DFT results

triclinic Ti3Se7 (P-1) | r²SCAN+rVV10 | total magnetic moment per atom 0.0 μ_B/atom
orthorhombic HfMoMn (Imma) | DFT-r2SCAN | total magnetic moment per atom 0.0 μ_B/atom
In2RuMoSe6 (R-3m) | r²SCAN+rVV10 (remark: the magnetic order is undecided) | total magnetic moment per atom 0.2 μ_B/atom
monoclinic Pd5Bi (C2/m) | DFT-r2SCAN | total magnetic moment per atom 0.0 μ_B/atom
tetragonal K2SeI6 (I4/m) | r²SCAN+rVV10 | total magnetic moment per atom 0.0 μ_B/atom
cubic PdPt7 (Fm-3m) | DFT-r2SCAN (remark: the magnetic order is undecided) | total magnetic moment per atom 0.2 μ_B/atom
orthorhombic IrO(AsO4) (Pnna) | r²SCAN+rVV10 | total magnetic moment per atom 0.0 μ_B/atom
trigonal In2SnO4 (P-3) | r²SCAN+rVV10 | total magnetic moment per atom 0.0 μ_B/atom
Ta7C (P-1) | DFT-r2SCAN | total magnetic moment per atom 0.0 μ_B/atom
monoclinic SrFe2O4 (P2_1) | r²SCAN+U | total magnetic moment per atom 0.0 μ_B/atom
AgZn2InSe4 (P3m1) | HSEsol | total magnetic moment per atom 0.0 μ_B/atom
cubic TaRh3Ge3 (Ia-3d) | DFT-r2SCAN | total magnetic moment per atom 0.0 μ_B/atom
monoclinic NiIr2O5 (Cc) | r²SCAN+U | total magnetic moment per atom 0.0 μ_B/atom
Zr5B3 (R-3m) | DFT-r2SCAN | total magnetic moment per atom 0.0 μ_B/atom
AlVO2(BO3) (Pmma) | r²SCAN+U (remark: the magnetic order is undecided) | total magnetic moment per atom 0.1 μ_B/atom
tetragonal Ti2Co3RhIn2 (P-4m2) | DFT-r2SCAN | total magnetic moment per atom 0.0 μ_B/atom